r2SCAN meta-GGA run on Ba2BiSbO6 in R-3, neutral O vacancy finished: ΔM_tot per vacancy = 0.00 μ_B
r2SCAN meta-GGA run on SrLaTa2O3N3 in Pc, neutral N vacancy finished: ΔM_tot per vacancy = 0.00 μ_B
r2SCAN meta-GGA run on Gd3YO6 in No. 206, neutral Y monovacancy finished: ΔM_tot per vacancy = 1 μ_B
r²SCAN+rVV10 run on AgMgGaSe3 in No. 8, neutral Ag monovacancy finished: ΔM_tot per vacancy = 0.00 μ_B
r²SCAN+U run on LaFe(BO3)2 in No. 148, neutral O monovacancy finished: ΔM_tot per vacancy = 0.00 μ_B
r2SCAN meta-GGA run on Ti2FePd9 in P4/mmm, neutral Pd vacancy finished: ΔM_tot per vacancy = 0.05 μ_B
r2SCAN meta-GGA run on Hf4CN2 in C2/m, neutral N vacancy finished: ΔM_tot per vacancy = 0.00 μ_B
r2SCAN meta-GGA run on Ti2Co3Pt3 in No. 47, neutral Co monovacancy finished: ΔM_tot per vacancy = -1.17 μ_B
r²SCAN+U run on Mn2VO5 in No. 62, neutral vanadium monovacancy finished: ΔM_tot per vacancy = -1 μ_B
r²SCAN+rVV10 run on LiSbTe2 in No. 166, neutral Te monovacancy finished: ΔM_tot per vacancy = 0.00 μ_B
r2SCAN meta-GGA run on Ba2Lu2O5 in No. 46, neutral Ba monovacancy finished: ΔM_tot per vacancy = 0.00 μ_B
r2SCAN meta-GGA run on Y2IrAl8 in No. 123, neutral Y monovacancy finished: ΔM_tot per vacancy = 0.00 μ_B
r²SCAN+rVV10 run on CuZn2GaTe4 in I-42m, neutral Zn vacancy finished: ΔM_tot per vacancy = 0.00 μ_B
r2SCAN meta-GGA run on MnCo2Ga3 in P4/mmm, neutral Mn vacancy finished: ΔM_tot per vacancy = 2.27 μ_B
r²SCAN+rVV10 run on Ag2HgSiTeSe3 in No. 8, neutral Se monovacancy finished: ΔM_tot per vacancy = 0.00 μ_B
r²SCAN+rVV10 run on HfGeSe3 in No. 62, neutral Hf monovacancy finished: ΔM_tot per vacancy = 0.00 μ_B
r²SCAN+U run on Na4Mn2Si3O10 in C2/c, neutral O vacancy finished: ΔM_tot per vacancy = 0.00 μ_B
r²SCAN+rVV10 run on Mg2Cd3Se5 in Cmc21, neutral Cd vacancy finished: ΔM_tot per vacancy = 0.00 μ_B
r2SCAN meta-GGA run on Ti4GeN3 in No. 194, neutral Ge monovacancy finished: ΔM_tot per vacancy = 0.00 μ_B
r²SCAN+rVV10 run on Ag2HgGeTe2S2 in No. 5, neutral Te monovacancy finished: ΔM_tot per vacancy = 0.00 μ_B
r2SCAN meta-GGA run on CdHfO3 in Pnma, neutral O vacancy finished: ΔM_tot per vacancy = 0.00 μ_B
r2SCAN meta-GGA run on Pb8Zr5Ti3O24 in No. 6, neutral O monovacancy finished: ΔM_tot per vacancy = 0.00 μ_B
r²SCAN+rVV10 run on orthorhombic PdS2 in Pbca, neutral Pd vacancy finished: ΔM_tot per vacancy = 0.00 μ_B
r2SCAN meta-GGA run on Ca2Ag7 in No. 63, neutral Ca monovacancy finished: ΔM_tot per vacancy = 0.00 μ_B
r2SCAN meta-GGA run on FeCo4 in No. 87, neutral Co monovacancy finished: ΔM_tot per vacancy = -2 μ_B
r2SCAN meta-GGA run on monoclinic Gd2Mo3O12, neutral Mo monovacancy finished: ΔM_tot per vacancy = -2 μ_B
r²SCAN+U run on SrV4O9 in No. 85, neutral vanadium monovacancy finished: ΔM_tot per vacancy = 1 μ_B
r²SCAN+rVV10 run on Rb2Pb2Te3 in Pnma, neutral Te vacancy finished: ΔM_tot per vacancy = 0.00 μ_B
r2SCAN meta-GGA run on Ti2GeO6 in No. 162, neutral O monovacancy finished: ΔM_tot per vacancy = 0.00 μ_B
r2SCAN meta-GGA run on Pd2Ga in No. 62, neutral Pd monovacancy finished: ΔM_tot per vacancy = 0.00 μ_B
r2SCAN meta-GGA run on rhombohedral LaGaO3 in R-3c, neutral O vacancy finished: ΔM_tot per vacancy = 0.00 μ_B
r²SCAN+rVV10 run on α-GeSe in No. 62, neutral Ge monovacancy finished: ΔM_tot per vacancy = 0.00 μ_B